First-principles data

ordered Mo0.25W0.75Se0.5Te1.5 in Pmm2 by rev-vdW-DF2 → mean distance from W to its 6 nearest neighbours 2.709 Å
ordered Ta2Mo0.5W0.5CN2 in Cm by r2SCAN → mean distance from W to its 6 nearest neighbours 2.147 Å, mean distance from Mo to its 6 nearest neighbours 2.159 Å